Pb2SnTiO6(1 0 0) surface in I4/m, No. 87, 5.7 Å thick film
functional: DFT (PBE)
E_surf: 0.33 J m⁻²

PdNi(10-10) surface in P-3m1, No. 164, 4.6 Å thick film
functional: MEAM (force field)
E_surf: 1.28 J m⁻²

Al2AsP(11-20) surface in P3m1, No. 156, 7.8 Å thick film
functional: rSCAN
remark: doubtful: it includes the strain energy of another functional's geometry
E_surf: 0.82 J m⁻²

rutile zinc fluoride(1 1 0) surface in P4_2/mnm, No. 136, 10.2 Å thick film
functional: TPSS
remark: doubtful: it includes the strain energy of another functional's geometry
E_surf: 0.39 J m⁻²

rhombohedral germanium selenide(11-20) surface, 15.7 Å thick film
functional: DFT-LDA
remark: doubtful: it includes the strain energy of another functional's geometry
E_surf: 0.48 J m⁻²

rhombohedral germanium telluride(11-20) surface, 4.2 Å thick film
functional: DFT (PBE)
E_surf: 0.17 J m⁻²

titanium monosilicide(0 1 0) surface in Cmmm, No. 65, 12.6 Å thick film
functional: DFT (PBEsol)
remark: doubtful: it includes the strain energy of another functional's geometry
E_surf: 1.49 J m⁻²

RuCo4(0 0 1) surface in C2/m, No. 12, 15.8 Å thick film
functional: vdW-DF-C09
remark: doubtful: it includes the strain energy of another functional's geometry
E_surf: 3.54 J m⁻²

Cu3Sn in P63/mmc, (0001) surface, 4.2 Å film
functional: DFT-LDA
E_surf: 1.26 J m⁻²

Mg5In(10-10) surface in P-62m, No. 189, 9.6 Å thick film
functional: PET-OMAD-S (machine-learned potential)
E_surf: 0.73 J m⁻²

AuZnGa(10-10) surface in P-62m, No. 189, 12.5 Å thick film
functional: SevenNet-0 (machine-learned potential)
E_surf: 0.57 J m⁻²

Ti2MnCo(1 1 0) surface in P4/mmm, No. 123, 6.2 Å thick film
functional: SevenNet-l3i5 (machine-learned potential)
E_surf: 1.81 J m⁻²